Computed values

zinc telluride (F-43m), under uniaxial tension along [110], all other stress components relaxed by r2SCAN -> minimum Zn–Te distance at maximum stress among atoms that are neighbors in the unstrained crystal 2.6 Å, length of the longest original Zn–Te bond at the stress maximum 2.97 Å